RaSn₂P₂ (P4₂mc), element: Ra by PBEsol, harmonic -> single-axis r.m.s. vibration amplitude of radium at 298 K calculated with the PBEsol functional 0.151 angstrom